Within r2SCAN+rVV10, BiSn4Te7 (bismuth tin telluride) [P-3m1] is found to have an average net Bader charge per Bi atom of 0.73 e, an average net Bader charge per Sn atom of 0.70 e and an average net Bader charge per Te atom of -0.51 e.